With DFT (r2SCAN), we obtain for Pd₃TiMg₂ (Cmmm, orthorhombic) an average Bader volume per Mg atom of 5.6 Å^3, an average Bader volume per Ti atom of 9.9 Å^3 and an average Bader volume per Pd atom of 24.6 Å^3.
With r2SCAN+U, we obtain for GaNiAg₂F₈ (P2/m, monoclinic) a volume magnetization μ0M of 0.22 T.
With r2SCAN+U, we obtain for PuInNa₂Br₈ (P2/m, monoclinic) a per-atom electron population of the occupied In(5s) states of 0.9, an occupied In 5s band center relative to the valence band maximum of -6.01 eV, a per-atom electron population of the occupied In(5p) states of 1.4, a per-atom electron population of the occupied Pu(6d) states of 1.8, a per-atom electron population of the occupied Pu(5f) states of 5.3 and an occupied Pu 5f band center relative to the valence band maximum of -0.52 eV.
With DFT (r2SCAN), we obtain for Ga₃MnCa (I4̄m2, tetragonal) a magnitude of e²qQ/h at the Mn site of 24.2 MHz and a Mn NQR frequency ν_NQR (highest line) of 7.25 MHz.